Computed values

- trigonal W7Ti2 in #164, tantalum replacing tungsten (TaW) (next to 4 Ti and 10 W), 1 in 28: HSE06 hybrid DFT (remark: doubtful: it includes the strain energy of another functional's geometry) energy of substitution 0.1 eV